Computed values

We ran RPBE on an isolated Fe adatom at the A-type step (square microfacet) of Pt(111) (remark: the same calculation in r2SCAN+rVV10 missed its lab check on metal adatoms) and found that its adsorption energy at the step's foot, from the free atom (negative if bound) is -4.668 eV.
When an isolated Fe adatom at the A-type step (square microfacet) of Ni(111) is calculated with RPBE (remark: the same calculation in r2SCAN+rVV10 missed its lab check on metal adatoms), the adsorption energy at the step's foot, from the free atom (negative if bound) is -4.224 eV.